InGaZnO4 (space group P2/m), N on O's site next to Zn on Ga's site, Ga and Zn ordered in rows, charge +3, spin 1/2, on the O site with 1 Ga and 3 In at a mean 2.15 Å, about C1 symmetry, nucleus: Zn with 4 O at 1.88 to 2.07 Å, part of the defect, 2.74 Å from the atom with the most spin by r2SCAN on HSE06 geometries -> quadrupole coupling eQVzz/h of ⁶⁷Zn -29.1 MHz, net spin on the atom (in its Voronoi cell) 0.004 electrons
wurtzite ZnO (space group P6<sub>3</sub>mc), (V<sub>Zn</sub>–H<sub>i</sub>) defect complex, charge 0, spin 1/2, about C1 symmetry, nucleus: Zn with 4 O at 1.94 to 2.00 Å, 2.0 Å from the atom with the most spin, the lower in isotropic coupling's size of 2 such by DD-PBE0 on HSE06 geometries -> quadrupole coupling eQVzz/h of ⁶⁷Zn 17.1 MHz, net spin on the atom (in its Voronoi cell) 0.005 electrons